First-principles data

With r²SCAN, we obtain for monoclinic InGa2AlSbAs3 in Cm a direction-averaged hole mass m_h (harmonic mean) of 0.109 m0 and a formation energy referenced to the Cm phases of InGa2AlSb4 and InGa2AlAs4 of 19.59 meV/atom. Calculations on the (11-20) face of trigonal ordered Ga0.5Al0.5As in P3m1 (10.0 Å thick film) with WC yield an E_vac − E_CBM of 3.88 eV. Calculations on the (110) surface of GaAlN2 in P4/mmm (4.1 Å film) with rSCAN yield an ionisation energy of 4.61 eV. Calculations on neutral antisite aluminum on the arsenic sublattice in wurtzite AlAs in P6_3mc (72-atom host supercell, Al-rich regime) with r2SCAN+D3(BJ)-ATM (remark: doubtful: it includes the strain energy of another functional's geometry) yield an E_form of 3.00 eV. With r2SCAN+D3(BJ)-ATM, we obtain for tetragonal BaLiAgGeSe4 in I-4 a V/N of 25.8 Å3/atom. With WC, we obtain for monoclinic ScInGe2O7 in C2 a conduction-band effective mass of 0.35 m0. With HSE06@PBE, we obtain for GeBiSbTe4 in Pm (remark: doubtful: the step to a band edge, which was taken from another method's bands, may not hold here) a theoretical E_g of 0.43 eV. As measured, GeBiSbTe4 (trigonal, R-3m) has a band gap of 0.2 eV. With LDA, we obtain for the (010) face of monoclinic BaSe2 in C2/c (7.2 Å thick film) a surface energy per unit area of 0.69 J/m^2.